PBEsol gives MoSbAs [C2/m] a DOS near EF (about ±0.2 eV) of 0.420 states/eV per atom, a modulus of rigidity (Hill average) of 65.09 GPa, an aggregate Young's modulus Y (VRH) of 165.3 GPa, a Hill-averaged Poisson ratio of 0.270, an aggregate compressional wave velocity VP of 4.929 km/s and a transverse acoustic velocity vT in polycrystalline form of 2.768 km/s.

SevenNet-0 (machine-learned potential) gives TiMo₂RuN₂ [Imm2] an atomic volume of 12 Å³/atom.

PBEsol gives Ag₃SbS₂Te₂ [C2] a frequency of the lowest Γ-point optical mode (negative values denote imaginary frequencies) of 25.26 cm⁻¹.

rev-vdW-DF2 predicts that ordered LaCo₂BSi₀.₅Ge₀.₅ [Amm2] has a DOS near EF (about ±0.4 eV) of 0.599 states/eV per atom.

PET-OMAD-S (machine-learned potential) predicts that LaPtSi₂ [R3̄m] has an atomic volume of 19 Å³/atom.

PBEsol+SOC predicts that Y₃InN [Pm3̄m] has a DOS near EF (about ±0.2 eV) of 0.379 states/eV per atom.

WC gives BaCaAuGa [R3m] (remark: doubtful: it includes the strain energy of another functional's geometry) an enthalpy of formation of -0.5 eV atom⁻¹.

r2SCAN predicts that TiNiSi₄ [C2/m] has an atomic volume of 15 Å³/atom.

r2SCAN+rVV10 gives MoTiSe₄ [P6̄m2] (remark: doubtful; without LO-TO splitting) a highest phonon wavenumber at q = 0 (without LO–TO splitting) of 339 cm⁻¹.

PET-OMat-S (machine-learned potential) predicts that MgHfN₂ [I4₁/amd] (+3.6% uniaxial strain along [100], other dimensions held) has an energy relative to the unstrained structure of 16.71 meV atom⁻¹ and a uniaxial stress (tension positive) of 12.20 GPa.

PET-OMat-S (machine-learned potential) predicts that chalcopyrite Ga₀.₅Al₀.₅As has an atomic volume of 24 Å³/atom.

PET-MAD-S 1.6 (machine-learned potential) predicts that Ca₂CuZn₃ [R3̄m] has an enthalpy of formation of -0.2 eV atom⁻¹.

r2SCAN predicts that Sn₂TaNbO₇ [Cm] has a computed min. direct gap of 2.131 eV.

r2SCAN+D3(BJ) gives BeZn3O4 [P-4m2] a hole eff. mass (directional harmonic avg.) of 0.742 m_0.

r2SCAN gives TiGe₂O₆ [P3̄1m] a mass density of 5.571 g cm⁻³, a nearest-neighbor distance averaged over all atoms of 1.898 Å, an a of 4.803 Å, a c lattice constant of 4.313 Å and a mean distance d_avg of the 6 nearest atoms from the Ti site of 1.989 Å.

r2SCAN+D4 gives K₃AlGa₂Sb₃H₃ [Cm] (remark: doubtful) a hole eff. mass (directional harmonic avg.) of 0.201 m_0.

HSE06 predicts that C54 TiGe₂ [Fddd] (-1% biaxial strain in the (001) plane) has a frequency of the lowest Γ-point optical mode (negative values denote imaginary frequencies) of 100.5 cm⁻¹.

PBEsol gives PtNi₃Al₄ [Cmmm] a computed band-gap energy of 0.0 eV.

HISS gives ordered Sn₀.₅Ge₀.₅As [I4̄2d] (remark: doubtful: it relaxed to a cell whose proportions differ from the given one's by over 8%) a DOS near EF (about ±0.2 eV) of 0.102 states/eV per atom.

r2SCAN+D3(BJ) gives NbMoS₃Se [P3m1] (remark: without LO-TO splitting) a highest phonon wavenumber at q = 0 (without LO–TO splitting) of 427 cm⁻¹.

PBEsol gives AuBiTe2 [R-3m] a DOS near EF (about ±0.2 eV) of 0.403 states/eV per atom, a Fermi-surface average of vF of 8.822 10⁵ m/s, a modulus of rigidity (Hill average) of 17.55 GPa, an aggregate Young's modulus Y (VRH) of 48.61 GPa, an elastic modulus C11 of 89.24 GPa and an elastic modulus C12 of 58.06 GPa.

HSE06 gives InAl2GaBAs5 [Cm] an atomic volume of 22 Å³/atom.

PBEsol gives ordered AgIn₀.₅Ga₀.₅Te₂ [I4̄2m] a K0 of 47 GPa.

PET-OMat-S (machine-learned potential) gives MgPd₅Se [P4/mmm] an atomic volume of 16 Å³/atom.

r2SCAN gives ordered Ge₀.₇₅Si₀.₂₅ [Pmma] (+1.5% biaxial strain in the (010) plane) an atomic volume of 23 Å³/atom.

r2SCAN predicts that Ti3WCN [Imm2] has a DOS near EF (about ±0.2 eV) of 0.406 states/eV per atom, a direction-averaged Drude plasma frequency of 3.330 eV and a directionally averaged resistivity–mean free path product of 17.29 10⁻¹⁶ Ω m².

GAM predicts that KInSi [P6̄m2] has a frequency of the lowest Γ-point optical mode (negative values denote imaginary frequencies) of 73.13 cm⁻¹.

LDA predicts that PtCoSi [F4̄3m] (on the lattice of PtPdSi) has a magnetic moment of 0.0 μB per atom.

LDA predicts that Cs₃ClBr₂ [P3̄m1] (remark: without LO-TO splitting) has a highest phonon wavenumber at q = 0 (without LO–TO splitting) of 138 cm⁻¹.

r2SCAN gives Ga₄NP₂As [I4̄2m] (remark: without LO-TO splitting) a highest phonon wavenumber at q = 0 (without LO–TO splitting) of 545 cm⁻¹.

PBEsol predicts that Mg4P6As12S [I-43m] has a frequency of the lowest Γ-point optical mode (negative values denote imaginary frequencies) of -59.84 cm⁻¹.

r2SCAN gives Ca₃YPt₄Cd₂ [C2] an atomic volume of 22 Å³/atom.